DFT results

Compound & Symmetry & Functional & Remark & Polycrystalline shear modulus in the Voigt-Reuss-Hill approximation [GPa] & Polycrystalline Young's modulus (Hill) [GPa] & max. Γ phonon freq. (computed cell) [cm-1] & Poisson's ratio from the Hill-averaged bulk and shear moduli \\
\hline
H$_4$In$_3$S$_4$Tl & P1, No. 1 & MACE-MPA-0+D3(BJ) (machine-learned potential) & doubtful: it relaxed to a cell whose proportions differ from the given one's by over 8% & 7.18 & 18.61 & 4175 & 0.296 \\